Crystal; Space group; Theory; Remark; Excess enthalpy over a mechanical mixture of I-4m2 LaCoNiAs2 and I-4m2 LaCoPtAs2 [meV atom⁻¹]
orthorhombic La2Co2NiPtAs4; C222; PBEsol; doubtful: the cell and its end members may not have kept one structure; -6.405